Calculated properties

Mo(C6H6)2/SiH3Cl thermal ALD of MoSi2 on Mo/Si-terminated tetragonal MoSi2(110), doses: 10 Pa for 2 s then 100 Pa for 10 s, with 5 s purges / a mean-field microkinetic model on rev-vdW-DF2 (worse than guessing on published processes) (remark: this model missed its lab check; the model has no sink for the precursor's carbon, so any that stays limits growth; no growth of MoSi2; that may be false, as this functional puts deposition too far uphill) / net Mo atom uptake per ALD cycle at 100 °C 0.00 atoms/nm² / net Si atom uptake per ALD cycle at 100 °C 0.00 atoms/nm²
thermal ALD of Mo on Mo(111) using Mo(N(CH3)2)4 and CH3OH, doses: 10 Pa for 2 s then 100 Pa for 10 s, with 5 s purges / a mean-field microkinetic model on r2SCAN+rVV10//rev-vdW-DF2 (worse than guessing on published processes) (remark: this model missed its lab check; the model has no sink for the precursor's carbon, so any that stays limits growth; saturation is unsure, as dense layers rebuild the surface; no growth of Mo, with solid C favoured; that may be false, as this functional puts deposition too far uphill) / net Mo atom uptake per ALD cycle at 100 °C 0.00 atoms/nm² / net Mo atom uptake per ALD cycle at 200 °C 0.00 atoms/nm² / net Mo atom uptake per ALD cycle at 300 °C 0.00 atoms/nm² / net Mo atom uptake per ALD cycle at 400 °C 0.00 atoms/nm²
Mo5Si3 by thermal atomic layer deposition, MoH2Cp2, SiH4 (AB sequence), on Si-terminated Mo5Si3(110), doses: 10 Pa for 2 s then 100 Pa for 10 s, with 5 s purges / a mean-field microkinetic model on r2SCAN+rVV10//rev-vdW-DF2 (worse than guessing on published processes) (remark: this model missed its lab check; the model has no sink for the precursor's carbon, so any that stays limits growth; no growth of Mo5Si3; that may be false, as this functional puts deposition too far uphill) / net Mo atom uptake per ALD cycle at 100 °C 0.00 atoms/nm² / net Si atom uptake per ALD cycle at 100 °C 0.00 atoms/nm²